| compound | symmetry | system | method | remark | ∂E^f/∂ε_biax, (001) plane, tensile ε > 0, q = +1, EF = VBM [meV/%] | strain sensitivity of the charged-state formation energy at the VBM, q = +1, uniaxial tensile stress along [100], signed per unit tensile strain [meV/%] |
|---|---|---|---|---|---|---|
| InGaZnO₄ | P2/m | Zn_Ga-Sn_In, ordered cation sublattice, most stable configuration taken separately for each charge state | HSEsol | the supercell may bias an open shell's anisotropy; not checked against measurements | 62 | 10 |